{"formula": "plutonium iron carbide (PuFeC2)", "sg": "P4/nmm, tetragonal", "xc": "r²SCAN", "Re(ε) at 633 nm": 1.6, "ε_2 at 633 nm": 24}
{"formula": "hafnium iodide (HfI3)", "sg": "P63/mcm, hexagonal", "xc": "r2SCAN+rVV10", "Re(ε) at 633 nm": 4.6, "ε_2 at 633 nm": 0.16}
{"formula": "La3MgIn2", "sg": "P-3m1", "xc": "r²SCAN", "Re(ε) at 633 nm": -0.78, "ε_2 at 633 nm": 23}
{"formula": "V8C3N2", "sg": "C2/m, monoclinic", "xc": "r²SCAN", "Re(ε) at 633 nm": 2.7, "ε_2 at 633 nm": 27}